amorphous In-Ga-Zn oxide (In:Ga:Zn = 2:1:1), In atom (bonded to 5 O; 3.31 Å from the defect) at an O vacancy with one H 2.3 Å away (charge -1; as H on metal; the missing O was bonded to 1 In, 1 Ga and 1 Zn; the metals nearest to the vacant site are Ga at 1.6 Å, In at 1.8 Å, Zn at 2.6 Å, Zn at 2.9 Å and Ga at 3.4 Å) | LAK on r²SCAN geometries (remark: such values missed their lab check, which had only other elements; a learned potential made the glass; metals trap two of the electrons, and in HSE06 such forms are almost never as stable as charge +1) | quadrupole coupling C_Q of ¹¹⁵In 276 MHz
Ni(iPr-amd)2 adsorbed on Ni/Si-terminated NiSi(010) (axes b < a < c), iPr-amd: N,N'-diisopropylacetamidinate | optB88-vdW//rev-vdW-DF2 (remark: the same calculation in rev-vdW-DF2 missed its lab check on binding energies; the surface itself rearranges) | harmonic free energy of adsorption at 10 Pa (200 °C) -2.05 eV | harmonic free energy of adsorption at 10 Pa (300 °C) -1.68 eV | harmonic free energy of adsorption at 10 Pa (400 °C) -1.31 eV
Si, tin substitutional paired with a platinum substitutional, charge -1, spin 1/2, about C1 symmetry, nucleus: Si with 4 Si at 2.36 Å, 5.9 Å from the atom with the most spin, mean of 2 alike | r²SCAN on HSE06 geometries (remark: sensitive to the k-mesh) | net spin on the atom (in its Voronoi cell) 0.033 electrons
a parallel bilayer of GaSe in AbbA BccB stacking, at -4% biaxial strain, sites lettered from the bottom, anions in capitals | r²SCAN+rVV10 (remark: not checked against measurements) | valence band maximum relative to the vacuum above (at 0.20 of the way from Γ to K) -5.991 eV | share of the valence band maximum on layer 1 from the bottom 49 % | share of the valence band maximum on layer 2 from the bottom 51 % | conduction band minimum relative to the vacuum above (at K) -3.546 eV | share of the conduction band minimum on layer 1 from the bottom 97 % | share of the conduction band minimum on layer 2 from the bottom 3 %
hydroxylated h-La2O3(0001) with 10.0 OH nm⁻², surface O atom (bonded to 2 H and 2 La; donating 2 H bonds to O; 0.3 Å above the adsorbate-free surface's top heavy atom) beside reacted HBr (split into Br (on La) and H (on O)), adsorption density 0.83 nm⁻² | PBEsol ΔSCF on r²SCAN+rVV10 geometries (remark: its lab check passed, but had no case like this; one of several forms of this termination; the surface is metastable, as it has a lower form; other products may be lower; a little less sure, as it converged slowly) | core-level O 1s binding energy (from the vacuum level of the adsorbate-free surface, calibrated to one measured line) 536.09 eV
alpha-quartz SiO2, oxygen divacancy, overall spin moment 0 μB when the defect charge is 0, 1 μB when it is -1, metastable arrangement when it is 0 | HSE06 | mass-weighted displacement ΔQ between the charge states (0/-1) 3.76 amu^½ Å | largest displacement of an atom between the charge states (0/-1) 0.36 Å
bare Nb(110), ordered monolayer of the phosphonic acid C6H7O3P (R-PO(OH)2 → RPO3H* + ½ H2, R = phenyl) | rev-vdW-DF2 (remark: not checked against measurements; a small difference, which magnifies errors; at one density or more, a packing that reacted further is lower, so the layer may not last) | reaction energy per added molecule (on going from 4.34 to 5.21 per nm², negative if favourable) -0.1 eV
amorphous InGaZnO4 (cooled at 3 K/ps), H that isn't a hydroxyl's at an O vacancy holding one H (charge 0; with one electron trapped on metals) | HSE06 on r²SCAN geometries (remark: not checked against measurements; a learned potential made the glass; such forms are almost never the stable ones; most sites may ionize in a larger cell; some sites aren't minima in HSE06; some sites have a separate and much higher structure than the next lower charge's) | isotropic ¹H hyperfine coupling (mean over the 3 sites where it's bonded to 2 Zn) 79 MHz
non-polar orthorhombic (Pbcn) HfO2 with Ti on 6.25% of the cation sites, clamped to the polar phase's (001) plane at +2% biaxial strain, in its own lowest orientation, one quasi-random Hf30Ti2O64 cell | HSE06 on r²SCAN+rVV10 geometries (remark: not checked against measurements) | theoretical band gap (counting any defect levels) 4.7 eV
As1 Ga1, gallium-site tin paired with arsenic-site silicon, charge 0, C3v symmetry, local vibrational mode: the highest of 2, 2-fold degenerate | PBEsol at r²SCAN's lattice | harmonic wavenumber (64-site cell, one k-point) 390 cm-1
an extra Mg atom in amorphous Ru46W28N26, relaxed from the largest voids, mean over sites | r2SCAN (remark: a learned potential made the glass) | Bader charge of Mg (at rest) 1.66 e | Bader volume of Mg (at rest) 4.9 Å³ | magnetic moment of Mg (at rest) 0 μB | distance from Mg to its nearest atom (at rest) 2.06 Å
interstitial O in the near-interface region of the Al2O3/GaN(0001) system, 5.9 Å into the GaN from interface 1, the Ga face, (0001), of GaN against Al2O3, bonded to 4 Ga at charge +2, bonded to 3 Ga + 1 N at charge 0, Fermi level at the VBM of GaN, against O2 molecules | HISS (remark: one site in one model; not checked against measurements) | formation energy (charge 0) 1.70 eV
N1 Ta1 (P-62m, no. 189), bound Ar–vacancy pair, with the vacancy on the N site,, Ar with 5 Ta and 4 N neighbors, including vacancy formation, chemical potentials from gaseous Ar and pure N | r²SCAN+rVV10 on rescaled r²SCAN geometries (remark: not checked against measurements) | solution energy (without zero-point energy) 14.88 eV | solution energy (with zero-point energy from r2SCAN) 14.94 eV
GaSb (F-43m), recoiling Sb atom, bonded to 4 Ga, 144-atom cell at 0 K, kicked about 3° off [111], 68° from pointing at a bonded neighbour, on a line that passes 2.3 Å from the Ga atom 4.5 Å ahead, one trajectory after a recoil of 11.9 eV | r²SCAN molecular dynamics | number of atoms left out of place (interstitial, shifted or on another element's site) 2 | number of atoms that took a like atom's site 1 | final distance of the struck atom from its site 4.5 Å
α-Al2O3 (R-3c, no. 167), oxygen-site fluorine paired with oxygen-site carbon, ground-state configuration in each charge state | HSE06 (remark: the spin is unsure; the supercell may bias an open shell's anisotropy; its two charges lie on unlike sites or axes; not checked against measurements) | transition level above the valence band top at a hydrostatic volume change of -1.5% (+1/0) 3.081 eV | transition level above the valence band top at a hydrostatic volume change of +1.5% (+1/0) 3.047 eV | transition level above the valence band top at -2% biaxial strain in the (001) plane (+1/0) 3.098 eV | transition level above the valence band top at +2% biaxial strain in the (001) plane (+1/0) 2.844 eV | transition level above the valence band top at -1% strain under uniaxial stress along [100] in the most favourable orientation (+1/0) 3.058 eV | transition level above the valence band top at +1% strain under uniaxial stress along [100] in the most favourable orientation (+1/0) 3.017 eV
In1 P1, interstitial hydrogen atom paired with phosphorus-site nitrogen, charge 0, spin 1/2, about C3v symmetry, nucleus: P with 4 In at 2.56 to 2.57 Å, 8.77 Å from the atom with the most spin, mean of 6 alike | DD-PBE0 on HSE06 geometries | net spin on the atom (in its Voronoi cell) 0.002 electrons
fluorinated m-HfO2(-111) slab with 18.3 F atoms per nm² of surface, O atom (bonded to C and Al, and to Hf of the surface) of intact adsorbed AlMe2(OiPr), adsorption density 0.76 nm⁻² | r²SCAN+rVV10 (remark: the surface is metastable, as it has a lower form; a bond of the surface opens) | bond length O-C 1.47 Å | bond length O-Al 1.93 Å | bond length O-Hf (to the surface) 2.03 Å | height above the adsorbate-free surface's top heavy atom 1.4 Å
pre-reactive complex in the gas-phase reaction of RuCl4 with (CH3)3CNH2 forming Ru((CH3)3CNH)Cl3 and HCl, S = 0 | ωB97M-V//ωB97X-D3(BJ) (remark: not checked against measurements; a ground state's spin is unsure; spin-contaminated) | enthalpy at 298 K relative to the separated reactants -104.7 kJ/mol
one additional N atom incorporated in an amorphous Ta50Si20N30 matrix, in one simulation cell, at the energetically most favorable site, 1.95, 2.08, 2.16 and 2.17 Å from neighboring Ta atoms | r2SCAN (remark: a learned potential made the glass) | Bader charge of N -1.57 e | rough partial volume of N 2.1 Å³ | largest displacement of a host atom (one of Ta) 1.21 Å
Hf(N(CH3)2)4(NH3)(ads) → Hf(N(CH3)2)4(ads) + NH3(ads) on the Hf/N-terminated HfN(100) surface | harmonic transition-state theory on optB88-vdW//rev-vdW-DF2 (remark: the same calculation in rev-vdW-DF2 missed its lab check on barriers) | log10 of the forward rate constant in s⁻¹ (200 °C) 10.6 | log10 of the forward rate constant in s⁻¹ (300 °C) 11.2 | log10 of the forward rate constant in s⁻¹ (400 °C) 11.7 | log10 of the backward rate constant in s⁻¹ (300 °C, per site at unit coverages) 2.2
reactant complex of the gas-phase oxidative addition MoHCp(CO)2 + Si2H6 → MoH(SiH3)2Cp(CO)2, S = 0 | PBE0-D3(BJ)//ωB97X-D3(BJ) (remark: not checked against measurements) | enthalpy at 298 K relative to the separated reactants -157.0 kJ/mol
amorphous Ga-Zn oxide (Ga:Zn = 1:5), Zn atom (neighbours O at 1.94, 1.96 and 2.02 Å; nearest metal Zn at 2.54 Å; 2.83 Å from the defect) at an O vacancy holding one H (charge 0; as H on metal; the missing O was bonded to 2 Ga and 1 Zn; nearest metals Ga at 1.9 Å, Ga at 2.1 Å, Zn at 2.5 Å, Zn at 2.8 Å and Zn at 2.8 Å) | r2SCAN (remark: a learned potential made the glass; it may ionize in a larger cell; this form is never the stable one in HSE06) | net s spin on the atom (in its PAW sphere) 0.042 electrons | net p spin on the atom (in its PAW sphere) 0.050 electrons | net d spin on the atom (in its PAW sphere) 0.020 electrons
orthorhombic Hf0.5Zr0.5O2(100)/amorphous SiO2 stack, Hf atom (bonded to 7 O at 2.02 to 2.50 Å and 1 Cl at 2.52 Å; bonded to the added Cl; 0.7 Å into the orthorhombic Hf0.5Zr0.5O2 from the interface) at an O vacancy with added Cl (charge +1; 0.6 Å into the orthorhombic Hf0.5Zr0.5O2 from the interface) in a stack | HSE06 (remark: one small model of the interface; the alloy is an ordered stand-in) | intrinsic-atomic-orbital (IAO) charge of Hf (ground state) 1.57 e
gaseous NiMe2, name: dimethylnickel | binary-encounter-Bethe (BEB) theory on G0W0 levels//ωB97X-D3(BJ) (remark: not checked against measurements; a ground state's spin is unsure) | electron-impact ionization rate coefficient (Maxwellian electrons, kT = 2 eV) 2.8e-16 m³/s | electron-impact ionization rate coefficient (Maxwellian electrons, kT = 3 eV) 2.1e-15 m³/s | electron-impact ionization rate coefficient (Maxwellian electrons, kT = 5 eV) 1.3e-14 m³/s | electron-impact ionization rate coefficient (Maxwellian electrons, kT = 10 eV) 6.5e-14 m³/s